DFT-HSE06 gives the (010) surface of Co4Pt3Ni [Immm] (3.7 Å film) a calculated band gap of 0.00 eV.
DFT-r2SCAN predicts that a substitutional Pb impurity at the In site (next to 3 As and 1 Sb) in In2Al6AsSb7 [P3m1, #156] (1 in 6) has a substitution energy of 1.16 eV.
HSEsol gives the Fr2Tl3I5 (010) surface [C2/m, #12] (10.1 Å film) an ionization potential of 5.37 eV.
DFT-PBEsol gives a neutral missing Hf atom (site 3 of 3) in a sheet of Hf3ZrS2Se6 (36-atom cell) an ionization potential of 5.84 eV.
DFT-HSE06 predicts that Cs2RbMg12As9 [Cmmm, #65] has a calculated band gap of 1.81 eV.
DFT (LDA) gives a substitutional Hf impurity at the Te site in TeO3 [R-3c, #167] (1 in 8) a net spin moment of the cell of 2 μB and a largest spin moment on one atom of 0.120 μB.
DFT-r2SCAN predicts that a substitutional vanadium impurity at the Ti site in TiSiC2 [P6_3mc, #186] (1 in 8) has a lattice constant a of 3.173 Å, a lattice constant c of 10.65 Å, a mean distance from the doped site to its 4 nearest neighbours of 1.936 Å and a change in volume per atom of -0.913 %.
DFT (LDA) predicts that a substitutional Bi impurity at the Cu site in CuCr2Se4 [I4_1/amd, #141] (1 in 4) (remark: doubtful: it includes the strain energy of another functional's geometry) has a substitution energy of 1.53 eV.
DFT-r2SCAN gives a substitutional Ge impurity at the Ta site in α-Ta2C [P-3m1, #164] (1 in 18) a density of states within about 0.4 eV of the Fermi level of 0.245 states/eV per atom.
SG4 gives a neutral Se self-interstitial in Sr3SeF3 [R-3, #148] (28-atom cell) a calculated widest gap near the Fermi level of 1.615 eV and a calculated gap between filled and empty levels of 0.766 eV.
DFT-HSE06 predicts that F substituting for Cl in Cs2NbClI5 [I4mm] (1 in 4) has a density of states within about 0.4 eV of the Fermi level of 0.325 states/eV per atom.
DFT-PBEsol gives a (100) film of TaNb8 (about 10 Å thick, with Cr for the outermost Nb) a net moment of 0.69 μB per atom.